rev-vdW-DF2 predicts that the reaction Rh(CF3C(O)CC(CF3)O)(CO)2* → Rh(CO)2* + CF3C(O)CC(CF3)O* on Rh(111) (remark: this method missed its lab check; the saddle has no imaginary mode on a rigid slab; the barrier may be far too high, as the path may not begin at the reactant's lowest pose) has an intrinsic activation energy of the surface step, from the adsorbed reactant of 0.34 eV.

optB88-vdW//rev-vdW-DF2 predicts that the reaction Ir(hfac)(CO)2* → Ir(CO)2* + hfac* on Ir(211) precovered with 7.7 O per nm² (1.82 nm² cell, hfac: hexafluoroacetylacetonate) (remark: the same calculation in rev-vdW-DF2 missed its lab check on clean surfaces' barriers) has an intrinsic activation energy of the surface step, from the adsorbed reactant of 1.01 eV and a TS energy vs. gas-phase reactant of -0.63 eV.

r2SCAN+rVV10//rev-vdW-DF2 gives the reaction HCOOH* → COOH* + H* on Ru(0001) precovered with 1.3 dmbd per nm² (1.59 nm² cell, dmbd: 2,3-dimethylbutadiene) (remark: the same calculation in rev-vdW-DF2 missed its lab check on clean surfaces' barriers) an intrinsic activation energy of the surface step, from the adsorbed reactant of 0.12 eV and an E_TS − E(separately adsorbed products) of 1.22 eV.

RPBE//rev-vdW-DF2 gives CH₃CCHC* → CH₂CCHC* + H* on θ-CuAl₂(101) (Al/Cu-terminated) an intrinsic activation energy of the surface step, from the adsorbed reactant of 1.63 eV.

rev-vdW-DF2 predicts that the Mo((CH₃)₃CN)2(N(CH₃)₂)2* → Mo((CH₃)₃CN)(N(CH₃)₂)2* + (CH₃)₃CN* step on Mo(110) with a preadsorbed CH₃ layer of 5.7 nm⁻² (1.75 nm² surface supercell) (remark: this method missed its lab check on clean surfaces' barriers; getting through the layer probably has a higher barrier) has an intrinsic activation energy of the surface step, from the adsorbed reactant of 0.79 eV and a TS energy vs. gas-phase reactant of -0.04 eV.

r2SCAN+rVV10//rev-vdW-DF2 gives the reaction SiHCl₃* → SiCl₃* + H* on Si-terminated CoSi₂(111) precovered with 3.4 (EtCp) per nm² (1.49 nm² surface supercell) (remark: the same calculation in rev-vdW-DF2 missed its lab check on clean surfaces' barriers; the layer has a lower arrangement that the search missed; the barrier may be too high, as the path starts above the reactants' lowest state; the layer rearranges into a higher form than its reference, and a lower one may exist; the barrier may be too low, as DFT didn't follow the whole path) an intrinsic activation energy of the surface step, from the adsorbed reactant of 2.32 eV and a TS energy vs. gas-phase reactant of 1.88 eV.

RPBE//rev-vdW-DF2 predicts that CHCCHCH₂CHC* → CCHCH₂CHC* + CH* on Pt(111) (remark: the saddle has no imaginary mode on a rigid slab) has an intrinsic activation energy of the surface step, from the adsorbed reactant of 1.00 eV.